Calculated properties

BEEF-vdW on rescaled rev-vdW-DF2 geometries run on Pd-for-N substitution at one site 4.3 Å below the TiN(100) surface (remark: the same calculation in rev-vdW-DF2 missed its lab check on pure metals) finished: substitution energy of Pd for N, Pd from solid Pd, N returned to gaseous NH3 minus 3/2 H2 = 5.96 eV
r2SCAN+rVV10 on rescaled rev-vdW-DF2 geometries run on Ta in place of one Si atom 0.5 Å below the Si/Ti-terminated C54-TiSi2(131) surface, axes a < b < c (remark: the same calculation in rev-vdW-DF2 missed its lab check on pure metals) finished: substitutional formation energy E_form (Ta supplied by solid tantalum, Si removed to solid silicon) = 0.50 eV, energy of the impurity at this site relative to the same kind of site 4.6 Å deep (negative means more stable here) = -1.08 eV
BEEF-vdW on rescaled rev-vdW-DF2 geometries run on Mo/Si-terminated tetragonal MoSi2(110) surface with one top-plane Si atom replaced by In, In moves off-site on relaxation (remark: the same calculation in rev-vdW-DF2 missed its lab check on pure metals) finished: substitutional incorporation energy (In source: gaseous InH3 minus 3/2 H2, Si sink: crystalline Si) = -1.59 eV, energy of the impurity at this site relative to the same kind of site 4.5 Å deep (negative means more stable here) = -2.12 eV
rev-vdW-DF2 run on substitutional Sc at the Si site 5.0 Å below the Ni/Si-terminated NiSi(010) surface, lattice parameters b < a < c (remark: this method missed its lab check on pure metals) finished: substitutional formation energy E_form (Sc supplied by solid scandium, Si removed to solid silicon) = 0.29 eV